RPBE on r2SCAN geometries run on MoN [Pnma], Ni replacing Mo (NiMo), element-rich limits at μi = μi(pure element) or where a vacancy formation energy reaches zero, other compounds neglected (remark: not checked against measurements; the perfect host can distort, which makes this less sure) finished: solution energy of Ni under Mo-rich conditions, relative to bulk Ni = 1.71 eV, solution energy of Ni under N-rich conditions, relative to bulk Ni = 1.27 eV